Calculations on the transition state for the gas-phase protolysis reaction Si(OCH$_3$)(OH)$_3$ + H$_2$O → Si(OH)$_4$ + CH$_3$OH (S = 0 pathway) with ωB97X-D3(BJ) yield a bond-forming H···O distance of 1.13 Å and a Mayer bond order of the incipient H···O bond of 0.57.

Calculations on HF* dissociation to F* + H* on F-precovered (17.2 nm⁻²) Al-terminated Al$_3$Ta(110) (1.4 nm² surface supercell) with optB88-vdW//rev-vdW-DF2 (remark: not checked against measurements; the surface itself rearranges; the layer rearranges into a lower form than its reference; the layer has a lower arrangement that the search missed; may include a further rebuilding of the surface; the layer is metastable) yield a reaction energy E$_{rxn}$, non-interacting separate adsorbates of -1.10 eV.